IrGe4 (space group P3121), substitutional scandium on the iridium site (Sc(Ir)), site fraction 1/6 / rev-vdW-DF2 (remark: doubtful: it includes the strain energy of another functional's geometry) / substitution energy: 1.12 eV
Mg3Sc4Ru (space group P4/mmm) / r2SCAN / volume: 21.8 Å³ per atom
SrRh2(10-10) slab (space group P63/mmc), 14.0 Å thick film / HSE06 / calculated band gap: 0.00 eV [measured: bulk SrRh2 (C15, Fd-3m): band gap = 0 eV (a metal, no gap)]
FeCo7 (space group Fm-3m), neutral Fe vacancy, 32-atom cell / PBEsol+DMFT / largest lasting moment of a d shell in the paramagnet: 2.108 μB / largest instantaneous moment of a d shell: 2.539 μB
Hf2NbS3Te3 (space group P3m1), substitutional tantalum on the niobium site (Ta(Nb)), site fraction 1/4 / r²SCAN+D3(BJ) / lattice constant a: 3.694 Å / lattice constant c: 19.16 Å / change in volume per atom: 0.413 %
HfIrCuAl(110) slab (space group F-43m), 11.0 Å thick film / r²SCAN+SOC / density of states within about 0.2 eV of the Fermi level: 0.488 states/eV per atom
Ca3LaNi8 (space group R3m) / LDA / density of states within about 0.4 eV of the Fermi level: 0.792 states/eV per atom
BeGeN2(010) slab (space group Pna21), 5.9 Å thick film / HSE06 / surface energy: 2.06 J/m²
SrRuP (space group P4/nmm) / r²SCAN+SOC / volume: 24.4 Å³ per atom
BaSrF2(11-20) slab (space group R-3m), 4.4 Å thick film / r2SCAN (remark: doubtful: the average over energy may be far from the value at the Fermi level itself, and can even change the other way) / density of states within about 0.2 eV of the Fermi level: 0.420 states/eV per atom
SrAg2Te2 (space group P-3m1), (10-11) surface, 3.5 Å film / HSE06 / calculated smallest direct gap: 1.749 eV
Sc2TiRh5B2 (space group P4/mbm), substitutional carbon on the boron site (C(B)), site fraction 1/8 / vdW-DF (remark: doubtful: it includes the strain energy of another functional's geometry) / substitution energy: 1.97 eV